{"formula": "Cs3NaTc2O8", "sg": "C2/m", "xc": "r²SCAN", "energy above the convex hull [meV per atom]": 14, "crystal binding energy relative to isolated atoms [eV per atom]": 4.58, "density [g/cm^3]": 4.38}